First-principles data

With r2SCAN+rVV10, we obtain for CaZrBi (P4/nmm) a width of the photon-energy range with hyperbolic dispersion of 0.25 eV and an absorptive part ε2 of the interband dielectric function averaged from 800 to 2500 nm of 10.

Calculations on Y₃As₂S (Immm, no. 71) with DFT-r2SCAN yield a width of the photon-energy range with hyperbolic dispersion of 0.00 eV and an absorptive part ε2 of the interband dielectric function averaged from 800 to 2500 nm of 0.82.